Relaxed structures from a DFT study of Mg on Si's site at the Si core of the basal 90° Shockley partial in SiC (P63mc)

They can include metastable forms and reference structures, such as a clean host or a free molecule. Learned potentials proposed many of the starting structures, and made any amorphous part.

The defect in the dipole's cell (C448MgSi447, charge +1, net moment 1 μB), relaxed in r2SCAN:
896
Lattice="19.5527 -20.1928 -1.5565 17.7566 20.1928 1.5522 0 0 12.3107" pbc="T T T"
Si 8.975 -2.384 -0.186
C 8.89 -5.499 -0.064
C 17.569 -17.966 -0.01
Si 19.365 -17.341 -0.006
C 19.448 -15.45 -0.009
Si 15.935 -14.792 -0.007
Si 21.239 -14.825 -0.01
C 15.967 -12.904 -0.009
C 21.28 -12.923 -0.013
Si 14.204 -12.27 -0.011
Si 19.51 -12.288 -0.011
Si 24.851 -12.315 -0.019
C 14.204 -10.398 -0.013
C 19.52 -10.396 -0.012
C 24.864 -10.403 -0.014
Si 12.429 -9.784 -0.016
Si 17.742 -9.765 -0.012
Si 23.083 -9.76 -0.012
Si 28.433 -9.771 -0.016
C 12.413 -7.911 -0.021
C 17.722 -7.872 -0.012
C 23.076 -7.849 -0.01
C 28.443 -7.841 -0.009
Si 8.883 -7.347 -0.037
Si 14.173 -7.279 -0.013
Si 19.491 -7.242 -0.011
Si 24.858 -7.207 -0.009
Si 30.237 -7.222 -0.012
C 14.133 -5.403 -0.01
C 19.441 -5.351 -0.01
C 24.833 -5.295 -0.005
C 30.265 -5.306 -0.011
Si 10.646 -4.883 -0.02
Si 5.408 -4.809 -0.021
Si 15.878 -4.747 -0.008
Si 21.206 -4.708 -0.012
Si 32.085 -4.706 -0.004
Si 26.623 -4.637 0.032
C 10.655 -3.053 -0.009
C 5.488 -2.923 -0.018
C 15.78 -2.855 -0.001
C 21.096 -2.811 -0.017
C 32.168 -2.797 -0.002
Si 13.993 -2.253 0.002
Si 3.787 -2.237 0.012
Si 19.274 -2.199 -0.01
Si 30.384 -2.153 -0.003
Si 24.673 -2.127 0.009
C 13.791 -0.366 0.026
C 19.069 -0.313 -0.009
C 30.654 -0.251 -0.014
C 35.994 -0.304 -0.002
C 26.582 -2.711 0.088
C 4.05 -0.345 0.073
Si 5.93 0.244 0.124
Si 11.995 0.229 0.071
Si 27.218 0.555 0.43
Si 9.407 0.205 1.202
C 8.071 -3.024 1.362
Si 25.1 0.545 1.424
C 8.968 2.095 1.413
C 20.224 -17.98 1.537
Si 22.035 -17.363 1.539
C 22.115 -15.467 1.531
C 16.803 -15.432 1.53
Si 23.917 -14.854 1.523
Si 18.582 -14.807 1.529
C 13.324 -12.877 1.528
C 18.621 -12.912 1.528
C 23.951 -12.942 1.522
Si 16.855 -12.279 1.527
Si 22.176 -12.298 1.526
C 11.549 -10.403 1.524
C 16.859 -10.396 1.526
C 22.189 -10.397 1.527
C 27.539 -10.415 1.523
Si 9.773 -9.797 1.52
Si 15.084 -9.772 1.526
Si 20.408 -9.763 1.528
Si 25.76 -9.762 1.525
C 9.766 -7.935 1.509
C 15.065 -7.89 1.524
C 20.392 -7.863 1.529
C 25.762 -7.839 1.529
Si 11.531 -7.319 1.524
Si 16.826 -7.255 1.528
Si 22.168 -7.229 1.528
Si 27.55 -7.203 1.535
C 6.256 -5.451 1.515
C 11.511 -5.459 1.528
C 16.777 -5.369 1.53
C 22.122 -5.332 1.529
C 27.56 -5.284 1.547
Si 8.029 -4.873 1.456
Si 13.244 -4.784 1.528
Si 18.531 -4.726 1.53
Si 23.895 -4.682 1.529
Si 29.385 -4.675 1.54
C 2.885 -2.869 1.543
C 13.171 -2.894 1.541
C 18.421 -2.831 1.531
C 23.785 -2.785 1.525
C 29.458 -2.773 1.549
Si 6.371 -2.356 1.527
Si 11.398 -2.309 1.525
Si 16.616 -2.216 1.539
Si 21.948 -2.177 1.525
Si 33.119 -2.185 1.541
C 21.711 -0.292 1.513
C 33.358 -0.287 1.522
Si 19.906 0.33 1.53
Si 35.162 0.336 1.536
C 14.388 2.177 1.549
C 19.732 2.221 1.536
C 24.908 2.396 1.549
Si 5.179 2.795 1.545
Si 10.754 2.755 1.515
Si 16.159 2.821 1.543
Si 21.472 2.869 1.531
C 5.245 4.695 1.536
C 10.688 4.657 1.531
C 16.071 4.711 1.54
C 21.398 4.753 1.538
C 31.917 4.781 1.547
Si 7.054 5.304 1.509
Si 12.471 5.312 1.539
Si 17.84 5.356 1.539
Si 23.145 5.414 1.542
Si 28.42 5.471 1.547
C 7.075 7.226 1.527
C 12.444 7.223 1.54
C 17.8 7.251 1.54
C 23.117 7.291 1.541
C 28.424 7.331 1.541
Si 10.655 7.847 1.538
Si 16.014 7.868 1.542
Si 21.34 7.893 1.54
Si 26.649 7.929 1.543
C 10.658 9.766 1.543
C 16.007 9.763 1.544
C 21.328 9.77 1.54
C 26.644 9.787 1.535
Si 14.229 10.398 1.544
Si 19.557 10.398 1.542
Si 24.866 10.391 1.537
C 14.251 12.306 1.548
C 19.57 12.289 1.545
C 24.866 12.257 1.534
Si 16.04 12.927 1.548
Si 21.346 12.902 1.542
C 21.387 14.784 1.544
Si 27.666 -2.106 1.607
C 11.159 -0.42 1.592
C 1.336 -0.317 1.554
C 16.404 -0.33 1.556
Si 3.147 0.303 1.57
Si 14.578 0.285 1.582
Si 29.939 0.394 1.571
C 3.347 2.194 1.553
C 30.082 2.287 1.565
Si 31.854 2.899 1.555
Si 26.652 3.016 1.592
C 26.659 4.865 1.569
C 16.093 14.823 1.551
Si 17.89 15.449 1.551
C 17.998 17.347 1.558
Si 16.25 17.991 1.557
C 6.743 -0.521 1.76
C 28.19 -0.25 1.769
C 8.276 -0.525 2.471
Si 8.808 -2.355 2.905
Si 8.883 -7.333 3.043
C 8.879 -5.474 3.019
Si 10.619 -4.827 3.048
Si 24.68 -2.124 3.036
C 24.38 -0.24 2.986
Si 22.549 0.363 3.037
Si 7.941 2.717 2.972
C 7.952 4.639 3.026
C 17.569 -17.964 3.072
Si 19.363 -17.34 3.074
C 19.447 -15.448 3.07
Si 15.948 -14.777 3.069
Si 21.238 -14.823 3.068
C 15.975 -12.895 3.068
C 21.279 -12.922 3.065
Si 14.208 -12.27 3.068
Si 19.509 -12.288 3.067
Si 24.853 -12.317 3.058
C 14.207 -10.4 3.066
C 19.519 -10.396 3.067
C 24.865 -10.404 3.064
Si 12.432 -9.788 3.062
Si 17.741 -9.765 3.067
Si 23.083 -9.761 3.066
Si 28.433 -9.771 3.064
C 12.42 -7.921 3.058
C 17.721 -7.873 3.067
C 23.076 -7.849 3.067
C 28.444 -7.842 3.073
Si 14.175 -7.28 3.062
Si 19.49 -7.242 3.067
Si 24.858 -7.208 3.067
Si 30.236 -7.218 3.079
C 14.137 -5.403 3.063
C 19.439 -5.351 3.069
C 24.832 -5.295 3.066
C 30.264 -5.298 3.091
Si 5.408 -4.814 3.065
Si 15.878 -4.745 3.069
Si 21.203 -4.709 3.067
Si 32.088 -4.705 3.08
Si 26.621 -4.636 3.068
C 5.493 -2.937 3.074
C 10.576 -2.933 3.056
C 15.777 -2.851 3.076
C 21.09 -2.814 3.066
C 32.181 -2.806 3.089
C 26.57 -2.701 3.064
Si 3.782 -2.247 3.083
Si 13.984 -2.246 3.084
Si 19.272 -2.199 3.071
Si 30.412 -2.12 3.086
C 13.707 -0.365 3.139
C 3.966 -0.349 3.114
C 19.067 -0.313 3.07
C 30.821 -0.251 3.052
C 35.997 -0.303 3.085
Si 5.762 0.241 3.148
Si 0.501 0.321 3.099
Si 17.259 0.312 3.084
Si 32.567 0.363 3.076
C 6.064 2.131 3.069
C 11.666 2.119 3.086
C 17.077 2.204 3.08
C 22.352 2.25 3.074
C 32.708 2.255 3.083
C 27.526 2.386 3.131
Si 13.457 2.781 3.089
Si 18.83 2.844 3.074
Si 24.06 2.945 3.086
Si 34.484 2.874 3.082
Si 29.275 3.01 3.093
C 13.38 4.679 3.08
C 18.744 4.73 3.077
C 24.026 4.813 3.092
C 29.297 4.858 3.081
Si 9.758 5.275 3.065
Si 15.159 5.333 3.081
Si 20.5 5.377 3.076
Si 31.068 5.444 3.084
Si 25.775 5.467 3.094
C 9.757 7.203 3.075
C 15.124 7.237 3.081
C 20.464 7.265 3.078
C 25.766 7.328 3.084
Si 7.977 7.856 3.069
Si 13.334 7.856 3.081
Si 18.683 7.88 3.079
Si 23.99 7.916 3.08
Si 29.309 7.929 3.08
C 13.333 9.763 3.084
C 18.672 9.766 3.081
C 23.981 9.779 3.077
Si 11.554 10.41 3.083
Si 16.898 10.398 3.083
Si 22.209 10.397 3.079
C 11.57 12.334 3.089
C 16.918 12.297 3.086
C 22.215 12.276 3.08
Si 13.367 12.942 3.088
Si 18.699 12.919 3.085
Si 23.989 12.874 3.072
C 13.413 14.845 3.092
C 18.751 14.809 3.088
Si 20.537 15.429 3.085
Si 15.223 15.462 3.092
C 15.327 17.362 3.096
Si 18.908 17.979 3.098
Si 11.825 0.22 3.187
Si 27.868 0.576 3.423
Si 8.339 0.214 4.294
C 8.057 -3.003 4.496
Si 29.975 0.547 4.505
C 8.795 2.081 4.503
C 20.219 -17.979 4.614
Si 22.031 -17.36 4.615
C 22.113 -15.466 4.606
C 16.8 -15.433 4.608
Si 23.915 -14.852 4.598
Si 18.58 -14.808 4.609
C 13.321 -12.883 4.606
C 18.62 -12.913 4.607
C 23.95 -12.941 4.598
Si 16.855 -12.279 4.607
Si 22.175 -12.298 4.603
C 11.55 -10.403 4.601
C 16.859 -10.396 4.607
C 22.189 -10.397 4.605
C 27.538 -10.416 4.6
Si 9.773 -9.799 4.596
Si 15.084 -9.771 4.604
Si 20.408 -9.763 4.606
Si 25.759 -9.762 4.603
C 9.767 -7.938 4.582
C 15.064 -7.888 4.603
C 20.393 -7.861 4.606
C 25.76 -7.837 4.606
Si 11.53 -7.317 4.588
Si 16.826 -7.254 4.606
Si 22.17 -7.227 4.606
Si 27.545 -7.193 4.61
C 6.256 -5.457 4.597
C 11.509 -5.454 4.581
C 16.776 -5.369 4.608
C 22.128 -5.327 4.606
C 27.536 -5.259 4.618
Si 8.021 -4.864 4.555
Si 13.251 -4.795 4.602
Si 18.53 -4.725 4.609
Si 23.904 -4.677 4.603
Si 29.337 -4.617 4.613
C 2.886 -2.863 4.624
C 13.186 -2.915 4.612
C 18.421 -2.832 4.612
C 23.814 -2.767 4.596
C 29.331 -2.631 4.613
Si 11.417 -2.362 4.625
Si 6.375 -2.297 4.61
Si 16.618 -2.216 4.616
Si 21.957 -2.175 4.601
Si 33.129 -2.18 4.618
Si 27.373 -2.079 4.648
C 1.348 -0.316 4.65
C 16.419 -0.33 4.623
C 21.718 -0.291 4.584
C 33.365 -0.285 4.623
Si 14.603 0.287 4.64
Si 19.904 0.331 4.604
Si 35.159 0.338 4.627
Si 25.091 0.403 4.553
C 3.36 2.188 4.638
C 14.404 2.18 4.622
C 19.725 2.221 4.615
C 24.952 2.297 4.611
C 30.142 2.397 4.619
Si 10.685 2.682 4.599
Si 5.198 2.781 4.63
Si 16.167 2.824 4.619
Si 21.462 2.871 4.61
Si 31.892 2.944 4.621
Si 26.657 3.005 4.639
C 10.655 4.617 4.61
C 5.252 4.685 4.617
C 16.076 4.713 4.618
C 21.394 4.754 4.616
C 31.938 4.813 4.62
C 26.655 4.856 4.63
Si 7.061 5.29 4.588
Si 12.454 5.292 4.616
Si 17.843 5.357 4.617
Si 23.136 5.427 4.619
Si 28.42 5.464 4.625
C 7.078 7.218 4.604
C 12.436 7.212 4.618
C 17.801 7.251 4.619
C 23.113 7.299 4.619
C 28.423 7.328 4.62
Si 10.652 7.848 4.615
Si 16.015 7.868 4.619
Si 21.337 7.896 4.618
Si 26.648 7.932 4.618
C 10.658 9.765 4.62
C 16.008 9.764 4.621
C 21.326 9.772 4.618
C 26.644 9.787 4.611
Si 14.23 10.399 4.622
Si 19.556 10.399 4.62
Si 24.867 10.394 4.614
C 14.252 12.307 4.626
C 19.569 12.289 4.623
C 24.867 12.262 4.61
Si 16.041 12.927 4.626
Si 21.345 12.902 4.62
C 16.095 14.823 4.629
C 21.386 14.782 4.623
Si 17.891 15.45 4.629
C 18.001 17.349 4.636
Si 16.253 17.992 4.637
C 6.592 -0.401 4.69
C 26.831 -0.243 4.688
Si 3.173 0.298 4.672
C 11.028 -0.533 4.836
C 9.485 -0.553 5.512
Si 8.975 -2.384 5.97
C 19.445 -15.451 6.149
Si 15.933 -14.793 6.144
Si 21.238 -14.825 6.147
C 15.967 -12.905 6.144
C 21.279 -12.923 6.144
Si 14.204 -12.27 6.144
Si 19.509 -12.289 6.145
Si 24.851 -12.315 6.136
C 14.204 -10.398 6.142
C 19.519 -10.397 6.145
C 24.864 -10.403 6.141
Si 12.429 -9.784 6.14
Si 17.742 -9.765 6.145
Si 23.082 -9.761 6.143
Si 28.433 -9.77 6.14
C 12.413 -7.912 6.135
C 17.722 -7.872 6.145
C 23.075 -7.85 6.145
C 28.442 -7.839 6.146
Si 8.883 -7.347 6.119
Si 14.173 -7.279 6.142
Si 19.491 -7.241 6.146
Si 24.855 -7.21 6.145
Si 30.235 -7.217 6.139
C 8.89 -5.499 6.091
C 14.133 -5.403 6.146
C 19.441 -5.35 6.147
C 24.827 -5.298 6.149
C 30.26 -5.297 6.137
Si 10.645 -4.883 6.135
Si 5.408 -4.809 6.135
Si 15.878 -4.747 6.148
Si 21.206 -4.708 6.146
Si 32.08 -4.697 6.147
C 10.655 -3.053 6.146
C 5.488 -2.923 6.138
C 21.098 -2.809 6.146
C 32.159 -2.79 6.143
Si 30.376 -2.113 6.136
C 24.29 -0.259 6.104
C 30.674 -0.218 6.095
Si 22.509 0.364 6.133
Si 32.502 0.376 6.133
C 11.692 2.12 6.142
C 22.353 2.252 6.146
Si 7.952 2.721 6.091
Si 24.066 2.949 6.133
C 7.956 4.642 6.126
C 24.028 4.813 6.148
Si 9.759 5.278 6.144
Si 7.977 7.856 6.147
C 17.559 -17.966 6.152
Si 19.359 -17.343 6.153
Si 26.614 -4.645 6.17
C 15.78 -2.855 6.155
C 26.551 -2.721 6.207
Si 13.993 -2.253 6.157
Si 3.787 -2.237 6.168
Si 19.275 -2.198 6.15
Si 24.658 -2.136 6.159
C 13.792 -0.365 6.182
C 4.05 -0.345 6.23
C 19.075 -0.312 6.155
C 35.988 -0.303 6.17
Si 11.995 0.229 6.226
Si 0.487 0.323 6.179
Si 17.252 0.312 6.167
C 6.096 2.14 6.185
C 17.076 2.204 6.162
C 32.694 2.259 6.16
C 27.506 2.383 6.175
Si 13.469 2.793 6.152
Si 18.831 2.842 6.158
Si 34.477 2.872 6.162
Si 29.266 2.973 6.157
C 13.384 4.686 6.155
C 18.745 4.729 6.157
C 29.289 4.835 6.162
Si 15.162 5.337 6.155
Si 20.502 5.377 6.157
Si 31.061 5.435 6.158
Si 25.776 5.473 6.161
C 9.758 7.206 6.152
C 15.125 7.238 6.157
C 20.464 7.264 6.158
C 25.765 7.332 6.155
Si 13.335 7.855 6.156
Si 18.683 7.879 6.158
Si 23.99 7.917 6.157
Si 29.309 7.929 6.158
C 13.334 9.761 6.159
C 18.672 9.766 6.159
C 23.981 9.78 6.154
Si 11.556 10.406 6.16
Si 16.898 10.398 6.161
Si 22.209 10.397 6.157
C 11.575 12.324 6.165
C 16.917 12.297 6.165
C 22.215 12.275 6.157
Si 13.37 12.941 6.167
Si 18.699 12.919 6.163
Si 23.99 12.871 6.152
C 13.417 14.843 6.172
C 18.751 14.81 6.167
Si 20.538 15.432 6.165
Si 15.225 15.462 6.17
C 15.332 17.361 6.175
Si 18.909 17.98 6.18
Si 5.93 0.244 6.28
Si 27.241 0.566 6.306
Si 9.408 0.205 7.357
C 8.072 -3.024 7.517
C 28.19 -0.366 7.47
Si 8.03 -4.873 7.612
Si 29.88 0.42 7.643
Si 25.062 0.559 7.568
C 8.968 2.095 7.568
C 20.22 -17.981 7.693
Si 22.034 -17.363 7.695
C 22.113 -15.468 7.687
C 16.791 -15.436 7.686
Si 23.916 -14.854 7.678
Si 18.575 -14.81 7.686
C 13.326 -12.88 7.683
C 18.617 -12.915 7.684
C 23.95 -12.942 7.677
Si 16.851 -12.283 7.683
Si 22.176 -12.298 7.682
C 11.55 -10.404 7.68
C 16.858 -10.399 7.683
C 22.19 -10.397 7.683
C 27.539 -10.415 7.678
Si 9.773 -9.8 7.676
Si 15.084 -9.773 7.682
Si 20.408 -9.763 7.684
Si 25.76 -9.762 7.68
C 9.766 -7.937 7.665
C 15.065 -7.891 7.68
C 20.393 -7.862 7.684
C 25.762 -7.838 7.684
Si 11.53 -7.32 7.68
Si 16.826 -7.255 7.683
Si 22.17 -7.228 7.684
Si 27.548 -7.199 7.689
C 6.256 -5.452 7.671
C 11.511 -5.46 7.683
C 16.777 -5.37 7.686
C 22.126 -5.33 7.686
C 27.556 -5.274 7.697
Si 13.244 -4.784 7.684
Si 18.531 -4.726 7.686
Si 23.899 -4.68 7.688
Si 29.386 -4.68 7.692
C 2.884 -2.869 7.699
C 13.171 -2.894 7.696
C 18.421 -2.832 7.689
C 23.797 -2.777 7.692
C 29.458 -2.785 7.694
Si 6.372 -2.356 7.682
Si 11.398 -2.309 7.681
Si 16.616 -2.216 7.696
Si 21.955 -2.177 7.689
Si 33.098 -2.182 7.692
Si 27.659 -2.141 7.67
C 11.158 -0.42 7.747
C 1.336 -0.317 7.713
C 16.403 -0.331 7.713
C 21.733 -0.29 7.692
C 33.301 -0.282 7.695
Si 3.147 0.302 7.727
Si 14.577 0.285 7.737
Si 19.913 0.331 7.698
Si 35.136 0.338 7.703
C 3.346 2.193 7.71
C 14.388 2.177 7.705
C 19.738 2.222 7.696
C 30.065 2.293 7.695
C 24.924 2.389 7.683
Si 5.178 2.795 7.701
Si 10.754 2.755 7.67
Si 16.159 2.821 7.7
Si 21.477 2.872 7.692
Si 31.841 2.901 7.693
Si 26.671 3.038 7.73
C 5.245 4.695 7.692
C 10.688 4.657 7.686
C 16.071 4.711 7.696
C 21.402 4.753 7.696
C 31.913 4.782 7.697
C 26.653 4.884 7.692
Si 7.054 5.304 7.664
Si 12.47 5.312 7.694
Si 17.84 5.356 7.696
Si 23.15 5.411 7.7
Si 28.423 5.469 7.702
C 7.075 7.226 7.682
C 12.444 7.223 7.696
C 17.8 7.251 7.696
C 23.121 7.288 7.697
C 28.427 7.331 7.696
Si 10.654 7.848 7.693
Si 16.014 7.868 7.697
Si 21.342 7.892 7.696
Si 26.65 7.926 7.697
C 10.658 9.766 7.697
C 16.007 9.764 7.699
C 21.329 9.769 7.696
C 26.644 9.785 7.69
Si 14.229 10.398 7.7
Si 19.557 10.398 7.698
Si 24.867 10.391 7.692
C 14.251 12.307 7.705
C 19.571 12.289 7.701
C 24.866 12.257 7.689
Si 16.04 12.928 7.705
Si 21.346 12.902 7.698
C 16.093 14.824 7.709
C 21.388 14.784 7.7
Si 17.889 15.45 7.708
C 17.997 17.348 7.716
Si 16.248 17.992 7.716
C 6.744 -0.521 7.915
C 8.277 -0.525 8.627
Si 8.809 -2.355 9.06
Si 7.941 2.717 9.127
C 17.555 -17.967 9.225
Si 19.356 -17.342 9.228
C 19.443 -15.451 9.224
Si 15.935 -14.79 9.226
Si 21.235 -14.824 9.223
C 15.968 -12.905 9.224
C 21.277 -12.923 9.221
Si 14.205 -12.273 9.223
Si 19.507 -12.289 9.222
Si 24.853 -12.317 9.214
C 14.206 -10.402 9.222
C 19.519 -10.397 9.222
C 24.866 -10.404 9.219
Si 12.432 -9.789 9.218
Si 17.741 -9.767 9.222
Si 23.085 -9.759 9.221
Si 28.432 -9.77 9.219
C 12.419 -7.922 9.213
C 17.721 -7.874 9.222
C 23.08 -7.846 9.222
C 28.441 -7.84 9.228
Si 8.883 -7.334 9.199
Si 14.175 -7.28 9.217
Si 19.491 -7.242 9.223
Si 24.863 -7.204 9.223
Si 30.235 -7.222 9.233
C 8.879 -5.475 9.174
C 14.136 -5.404 9.218
C 19.44 -5.352 9.225
C 24.843 -5.286 9.223
C 30.261 -5.307 9.244
Si 5.408 -4.815 9.22
Si 10.619 -4.828 9.204
Si 15.877 -4.745 9.225
Si 21.205 -4.71 9.224
Si 32.08 -4.703 9.234
Si 26.636 -4.621 9.23
C 5.494 -2.938 9.229
C 10.576 -2.934 9.211
C 15.775 -2.852 9.231
C 21.093 -2.815 9.224
C 32.156 -2.793 9.242
C 26.612 -2.66 9.228
Si 3.783 -2.247 9.238
Si 13.983 -2.247 9.239
Si 19.273 -2.2 9.228
Si 30.368 -2.152 9.247
Si 24.717 -2.13 9.203
C 19.066 -0.315 9.227
C 35.986 -0.304 9.24
C 24.506 -0.23 9.18
C 30.615 -0.243 9.233
Si 17.258 0.312 9.24
Si 22.583 0.374 9.217
Si 32.495 0.376 9.237
Mg 27.454 0.455 9.202
C 6.065 2.13 9.224
C 11.665 2.119 9.241
C 17.08 2.204 9.235
C 22.374 2.252 9.232
C 32.669 2.255 9.241
C 27.501 2.492 9.24
Si 13.457 2.781 9.244
Si 18.833 2.845 9.232
Si 34.465 2.871 9.239
Si 29.223 2.987 9.223
C 7.953 4.639 9.181
C 13.379 4.679 9.235
C 18.746 4.731 9.233
C 24.04 4.803 9.247
C 29.304 4.848 9.237
Si 9.758 5.275 9.22
Si 15.159 5.334 9.236
Si 20.503 5.377 9.234
Si 31.061 5.44 9.235
C 9.757 7.204 9.23
C 15.123 7.237 9.236
C 20.465 7.265 9.234
C 25.771 7.321 9.24
Si 7.977 7.857 9.225
Si 13.334 7.856 9.237
Si 18.684 7.88 9.235
Si 23.995 7.912 9.236
Si 29.31 7.927 9.236
C 13.332 9.763 9.239
C 18.672 9.766 9.236
C 23.983 9.776 9.232
Si 11.553 10.411 9.237
Si 16.898 10.398 9.238
Si 22.211 10.395 9.234
C 11.568 12.336 9.241
C 16.918 12.297 9.242
C 22.216 12.275 9.235
Si 13.365 12.946 9.242
Si 18.699 12.919 9.241
Si 23.99 12.873 9.228
C 18.751 14.809 9.244
C 13.407 14.851 9.246
Si 20.537 15.429 9.241
Si 15.217 15.465 9.247
C 13.706 -0.365 9.294
C 3.968 -0.349 9.268
Si 5.764 0.24 9.303
Si 11.824 0.22 9.342
Si 0.496 0.321 9.254
Si 24.09 2.936 9.254
Si 25.79 5.457 9.252
C 15.313 17.369 9.251
Si 18.907 17.979 9.254
Si 8.339 0.214 10.449
C 9.767 -7.939 10.737
Si 11.529 -7.317 10.743
C 11.509 -5.454 10.736
Si 8.021 -4.864 10.71
C 8.057 -3.003 10.651
C 21.728 -0.293 10.735
C 8.796 2.081 10.658
Si 7.062 5.29 10.743
C 20.22 -17.979 10.765
Si 22.032 -17.36 10.768
C 22.113 -15.466 10.76
C 16.794 -15.437 10.764
Si 23.916 -14.852 10.753
Si 18.578 -14.81 10.764
C 13.32 -12.888 10.763
C 18.618 -12.915 10.762
C 23.95 -12.941 10.752
Si 16.852 -12.282 10.762
Si 22.176 -12.298 10.758
C 11.55 -10.405 10.757
C 16.858 -10.399 10.761
C 22.19 -10.396 10.759
C 27.538 -10.416 10.755
Si 9.773 -9.8 10.751
Si 15.084 -9.772 10.759
Si 20.409 -9.762 10.76
Si 25.76 -9.761 10.758
C 15.064 -7.889 10.758
C 20.395 -7.86 10.761
C 25.761 -7.837 10.762
Si 16.825 -7.255 10.761
Si 22.172 -7.225 10.762
Si 27.544 -7.192 10.767
C 6.257 -5.458 10.752
C 16.776 -5.37 10.763
C 22.133 -5.325 10.762
C 27.538 -5.256 10.78
Si 13.25 -4.795 10.758
Si 18.53 -4.726 10.763
Si 23.911 -4.673 10.761
Si 29.345 -4.637 10.776
C 2.886 -2.864 10.778
C 13.185 -2.916 10.767
C 18.419 -2.833 10.765
C 23.83 -2.765 10.751
C 29.353 -2.678 10.787
Si 11.417 -2.362 10.781
Si 6.376 -2.297 10.765
Si 16.617 -2.217 10.77
Si 21.967 -2.177 10.755
Si 33.115 -2.185 10.772
C 6.593 -0.402 10.845
C 1.351 -0.317 10.8
C 16.415 -0.331 10.776
C 33.322 -0.285 10.767
Si 3.175 0.298 10.825
Si 14.602 0.287 10.794
Si 19.91 0.33 10.755
Si 35.143 0.337 10.775
Si 25.226 0.417 10.795
Si 30.006 0.521 10.785
C 3.361 2.188 10.792
C 14.403 2.18 10.777
C 19.733 2.221 10.768
C 24.978 2.295 10.787
C 30.06 2.339 10.786
Si 10.685 2.682 10.754
Si 5.199 2.781 10.785
Si 16.166 2.824 10.774
Si 21.473 2.871 10.77
Si 31.855 2.922 10.781
Si 26.691 2.985 10.794
C 10.655 4.617 10.765
C 5.252 4.685 10.772
C 16.076 4.713 10.773
C 21.399 4.754 10.771
C 31.914 4.791 10.779
C 26.662 4.851 10.804
Si 12.453 5.292 10.771
Si 17.842 5.357 10.772
Si 23.145 5.422 10.775
Si 28.424 5.454 10.781
C 7.078 7.218 10.76
C 12.436 7.212 10.773
C 17.801 7.252 10.773
C 23.117 7.295 10.773
C 28.427 7.322 10.776
Si 10.652 7.848 10.77
Si 16.015 7.869 10.774
Si 21.34 7.894 10.773
Si 26.651 7.923 10.777
C 10.658 9.767 10.774
C 16.007 9.764 10.776
C 21.327 9.77 10.773
C 26.644 9.782 10.768
Si 14.23 10.4 10.777
Si 19.557 10.398 10.775
Si 24.868 10.392 10.77
C 14.25 12.309 10.78
C 19.57 12.288 10.778
C 24.867 12.261 10.766
Si 16.04 12.929 10.78
Si 21.346 12.901 10.775
C 16.092 14.826 10.783
C 21.387 14.782 10.778
Si 17.889 15.451 10.784
C 17.995 17.35 10.791
Si 16.245 17.992 10.79
Si 27.446 -2.074 10.855
C 11.028 -0.533 10.991
C 27.124 -0.245 11.085
C 9.485 -0.553 11.668
Si 7.952 2.721 12.246
C 24.301 -0.26 12.255
Si 0.491 0.322 12.325
Si 17.25 0.312 12.317
Si 22.531 0.357 12.277
Si 32.517 0.37 12.309
C 6.096 2.14 12.34
C 11.692 2.12 12.297
C 17.076 2.203 12.314
C 22.361 2.248 12.301
C 32.678 2.252 12.315
Si 13.469 2.793 12.307
Si 18.831 2.842 12.31
Si 24.075 2.946 12.305
Si 34.471 2.87 12.318
C 7.956 4.642 12.281
C 13.384 4.686 12.31
C 18.745 4.729 12.31
C 24.031 4.812 12.308
C 29.289 4.824 12.326
Si 9.759 5.278 12.3
Si 15.162 5.337 12.31
Si 20.502 5.377 12.31
Si 31.055 5.429 12.321
Si 25.783 5.459 12.327
C 9.758 7.206 12.307
C 15.125 7.238 12.312
C 20.464 7.264 12.312
C 25.768 7.323 12.319
Si 7.977 7.856 12.302
Si 13.335 7.855 12.311
Si 18.683 7.879 12.313
Si 23.993 7.913 12.313
Si 29.309 7.928 12.313
C 13.334 9.761 12.314
C 18.672 9.766 12.314
C 23.982 9.777 12.309
Si 11.556 10.405 12.315
Si 16.898 10.398 12.315
Si 22.21 10.395 12.312
C 11.575 12.323 12.321
C 16.917 12.298 12.318
C 22.216 12.274 12.313
Si 13.368 12.941 12.32
Si 18.699 12.919 12.317
Si 23.991 12.871 12.307
C 13.414 14.845 12.324
C 18.751 14.81 12.321
Si 20.538 15.432 12.319
Si 15.222 15.463 12.325
C 15.323 17.365 12.329
Si 18.909 17.98 12.333
C 27.501 2.375 12.39
Si 29.239 2.959 12.358
